{"formula": "AlH2F(a) → AlH2(a) + F(a) on the Ru(0001) facet", "xc": "RPBE//rev-vdW-DF2", "energy barrier for the surface reaction from the adsorbed initial state [eV]": 2.07, "transition-state energy relative to the gas-phase reactant [eV]": -0.85}